RPBE gives the Σ57 (227)[1-10] symmetric tilt grain boundary in fcc Cu (remark: the same calculation in r2SCAN missed its lab check; a lower structure may exist) an excess energy of the grain boundary per unit area of 0.522 J/m^2.

r2SCAN predicts that the Σ15 (5-12)[11-2] symmetric tilt grain boundary in diamond-cubic Ge (remark: not checked against measurements; may depend on the cell's size) has an excess energy of the grain boundary per unit area of 0.682 J/m^2 and an interfacial excess volume per unit area of 0.24 Å.

r2SCAN predicts that the Σ67 (337)[1-10] symmetric tilt grain boundary in rock-salt ZrN (remark: not checked against measurements; a lower structure may exist) has an excess energy of the grain boundary per unit area of 2.28 J/m^2 and an excess volume per unit interface area of 0.61 Å.

PBEsol gives the (41-52) twin boundary of WC-structured MoP (remark: not checked against measurements) an excess energy of the grain boundary per unit area of 1.919 J/m^2.